rev-vdW-DF2 run on clean Rh(111) single-crystal surface, ordered monolayer of the phosphonic acid C8H19O3P (R-PO(OH)2 → RPO3* + H2, R = octyl), 4.6 molecules per nm², 2 per cell finished: tail gauche bond count = 0 per cell, average number of molecule–surface bonds = 3 per molecule, avg. bond length, adsorbate O to substrate Rh = 2.03 angstrom